First-principles data

DFT-HSE06 gives Pd substituting for Ti in TiAl2 in I41/amd (1 in 8) a substitution energy of -0.1 eV.